Computed values

| crystal | system | method | remark | result |
|---|---|---|---|---|
| aqueous GeH(SiH₃)₂-OH + F⁻ reaction (Ge–O cleavage, SiGe cluster model) | associative pathway, 3 additional explicit waters, etchant concentration 1 mol/L | LC-ωPBE-D3(BJ)/SMD//B3LYP-D4 | this method missed its lab check; the change with temperature is unreliable; rough, as its top isn't a saddle | log10(k_Eyring/s⁻¹) per bond at 80 °C with 1 mol/L etchant -2.6 |
| aqueous reaction Si(NH₂)₂(OH)-N(SiH₃)₂ + HF + H₃PO₄ (Si–N cleavage, silicon nitride cluster model) | with 3 extra water molecules treated explicitly, 1 mol L⁻¹ preassembled etchant, via an associative pathway | ωB97M-V/C-PCM//B3LYP-D4 | this method missed its lab check; the change with temperature is unreliable; probably overstates the barrier, as another protonated group would leave first; ωB97M-V's Si-N barriers are far below those from measured etch rates | log10 of the Eyring rate constant per bond (s⁻¹) at 80 °C and 1 M preassociated etchant 4.0; log10 of the Eyring rate constant per bond (s⁻¹) at 160 °C and 1 M preassociated etchant 5.4 |
| SiF₃-OB(OH)₂ + H₃O⁺ acid hydrolysis reaction in water (Si-O cleavage, borosilicate glass cluster model) | associative pathway, 3 additional explicit waters, etchant concentration 1 mol/L | ωB97M-V/C-PCM//B3LYP-D4 | this method missed its lab check; the change with temperature is unreliable; probably too high, as the hydronium must stay beside the bond | log10(k_Eyring/s⁻¹) per bond at 80 °C with 1 mol/L etchant -0.7; log10(k_Eyring/s⁻¹) per bond at 160 °C with 1 mol/L etchant -0.4 |
| aqueous reaction of OH⁻ and N(CH₃)₄⁺ with Si(NHSiH₃)₂(NH₂)-NHSiH₃ (a model cluster for Si3N4) that breaks the Si–N bond | with 3 extra water molecules treated explicitly, 1 mol L⁻¹ preassembled etchant, via an associative pathway | LC-ωPBE-D3(BJ)/SMD//B3LYP-D4 | this method missed its lab check; the change with temperature is unreliable; ωB97M-V's Si-N barriers are far below those from measured etch rates | log10 of the Eyring rate constant per bond (s⁻¹) at 80 °C and 1 M preassociated etchant 4.1 |
| the aqueous oxidation of the Si-Sb bond of SiH2(OH)-SbH2 (a cluster model of antimony-doped silicon) by H2O2 with HF | 3 further explicit waters, etchant at 1 mol/L, its parts already together, one-step oxidation | PBE0-D3(BJ)/SMD//B3LYP-D4 | this method missed its lab check; the change with temperature is unreliable | log10 of the Eyring rate constant per bond (s⁻¹) at 80 °C and 1 M preassociated etchant -0.7 |
| Si-Si bond rupture of Si(OH)₂-Si under attack by HF (with H₃O⁺) in aqueous solution, on an edge of a ten-atom cage of silicon with H caps, as on a (100) face (cluster model) | with 3 extra water molecules treated explicitly, 1 mol L⁻¹ preassembled etchant, via an associative pathway | ωB97M-V/C-PCM//B3LYP-D4 | this method missed its lab check; the change with temperature is unreliable; a lower path may exist | log10 of the Eyring rate constant per bond (s⁻¹) at 80 °C and 1 M preassociated etchant -4.0 |
| H₃O⁺-mediated V–O bond hydrolysis in VO(OH)₂–OVO(OH)₂ (V₂O₅ cluster model) in aqueous solution | 1 M etchant, +3 explicit H2O, hydrolytic cleavage | r2SCAN-D4/SMD//B3LYP-D4 | this method missed its lab check; the change with temperature is unreliable; the metal has fewer neighbors than in many solids, so may react far more easily than its film; the metal may hold too few waters; ωB97M-V's barriers on metals are below measured ones; forms with a further bridge, which can be much lower, were left out | log10(k_Eyring/s⁻¹) per bond at 80 °C with 1 mol/L etchant -0.3; log10(k_Eyring/s⁻¹) per bond at 160 °C with 1 mol/L etchant 0.1 |
| the aqueous cleavage of the Si-Si bond of SiH2-Si on an edge of a ten-atom cage cut from silicon and capped with H, as on a (100) face (a cluster model of silicon) by HF | 3 further explicit waters, etchant at 1 mol/L, associative path | PBE0-D3(BJ)/SMD//B3LYP-D4 | this method missed its lab check; the change with temperature is unreliable; rough, as its top isn't a saddle | log10(k_Eyring/s⁻¹) per bond at 80 °C with 1 mol/L etchant -2.9 |
| the aqueous cleavage of the Ti-O bond of Ti(OSiH3)2(OH)-OSiH3 (a cluster model of a silicate of Ti) by HF with H3O⁺ | 3 further explicit waters, etchant at 1 mol/L, its parts already together, a path on which the metal first binds the new group | LC-ωPBE-D3(BJ)/SMD//B3LYP-D4 | this method missed its lab check; the change with temperature is unreliable; the metal has fewer neighbors than in many solids, so may react far more easily than its film; the metal may hold too few waters; ωB97M-V's barriers on metals are below measured ones; forms with a further bridge, which can be much lower, were left out | log10 of the Eyring rate constant per bond (s⁻¹) at 80 °C and 1 M preassociated etchant 7.4 |
| the aqueous cleavage of the Hf-O bond of HfF3-OHf(OH)3 (a cluster model of HfO2) by OH⁻ | 3 further explicit waters, etchant at 1 mol/L, hydrolysis | LC-ωPBE-D3(BJ)/SMD//B3LYP-D4 | this method missed its lab check; the change with temperature is unreliable; the metal has fewer neighbors than in many solids, so may react far more easily than its film; the metal may hold too few waters; ωB97M-V's barriers on metals are below measured ones; forms with a further bridge, which can be much lower, were left out | log10(k_Eyring/s⁻¹) per bond at 80 °C with 1 mol/L etchant 2.6 |
| breaking of the In-N bond in a cluster model of InN, In(OH)F(H₂O)-NHIn(OH)₂(H₂O), on reaction with OH⁻ in the aqueous phase | 1 M etchant, +3 explicit H2O, hydrolytic cleavage | r2SCAN-D4/SMD//B3LYP-D4 | this method missed its lab check; the change with temperature is unreliable; the metal has fewer neighbors than in many solids, so may react far more easily than its film; the metal may hold too few waters; ωB97M-V's barriers on metals are below measured ones; forms with a further bridge, which can be much lower, were left out | log10(k_Eyring/s⁻¹) per bond at 80 °C with 1 mol/L etchant 3.1 |
| the aqueous cleavage of the Si-N bond of Si(NH2)2-NH in the ring Si(NH2)2NH(SiH2NH)3 (a cluster model of silicon nitride) by OH⁻ | 3 further explicit waters, etchant at 1 mol/L, associative path | r2SCAN-D4/SMD//B3LYP-D4 | this method missed its lab check; the change with temperature is unreliable; ωB97M-V's Si-N barriers are far below those from measured etch rates | log10(k_Eyring/s⁻¹) per bond at 80 °C with 1 mol/L etchant 1.8 |
| HCl attack on a GaCl₂(H₂O)-NH₂ cluster representing GaN with Ga–N bond rupture in aqueous medium | 1 M pre-complexed etchant, +3 explicit H2O, new metal-ligand bond forms first | ωB97M-V/C-PCM//B3LYP-D4 | this method missed its lab check; the change with temperature is unreliable; the metal has fewer neighbors than in many solids, so may react far more easily than its film; the metal may hold too few waters; ωB97M-V's barriers on metals are below measured ones | log10 of the Eyring rate constant per bond (s⁻¹) at 80 °C and 1 M preassociated etchant 6.8 |
| HF attack on a Si(GeH₃)(SiH₃)(OH)-GeH₃ cluster representing SiGe with Si–Ge bond rupture in aqueous medium | associative pathway, 3 additional explicit waters, etchant concentration 1 mol/L | ωB97M-V/C-PCM//B3LYP-D4 | this method missed its lab check; the change with temperature is unreliable; ωB97M-V's barriers for Ge and SiGe are far above those from measured etch rates | log10(k_Eyring/s⁻¹) per bond at 80 °C with 1 mol/L etchant -1.3 |
| the aqueous cleavage of the Ga-O bond of Ga(OH)F(H2O)-OGa(OH)2(H2O) (a cluster model of Ga2O3) by H2O2 (keeping its O-O bond) | 3 further explicit waters, etchant at 1 mol/L, a path on which the metal first binds the new group | LC-ωPBE-D3(BJ)/SMD//B3LYP-D4 | this method missed its lab check; the change with temperature is unreliable; the metal has fewer neighbors than in many solids, so may react far more easily than its film; the metal may hold too few waters; ωB97M-V's barriers on metals are below measured ones; forms with a further bridge, which can be much lower, were left out | log10(k_Eyring/s⁻¹) per bond at 80 °C with 1 mol/L etchant 6.4 |
| the aqueous cleavage of the Hf-O bond of Hf(OH)3-OZr(OH)3 (a cluster model of doped or mixed HfO2) by F⁻ | 3 further explicit waters, etchant at 1 mol/L, a path on which the metal first binds the new group | r2SCAN-D4/SMD//B3LYP-D4 | this method missed its lab check; the change with temperature is unreliable; the metal has fewer neighbors than in many solids, so may react far more easily than its film; the metal may hold too few waters; ωB97M-V's barriers on metals are below measured ones; forms with a further bridge, which can be much lower, were left out | log10(k_Eyring/s⁻¹) per bond at 80 °C with 1 mol/L etchant 5.1 |